Computed values

According to r2SCAN+U, ZnMnSnO<sub>4</sub> (space group #91) has a magnitude of the Mn spin magnetic moment with spin-orbit coupling of 4.18 Bohr magnetons.